Compound	Space group	Functional	Calculated electronic band gap [eV]
ordered BeSn0.5Ge0.5P2	I-4, No. 82	HSE06	1.63